Formula; Symmetry; System; Theory; Result
AgAuI2; I4/mcm; -; PBEsol; ΔE_f 0.09 eV/atom
Al2PAs; P-4m2; +3% biaxial strain in the (001) plane; RPBE; volume per atom 23.3 Å3/atom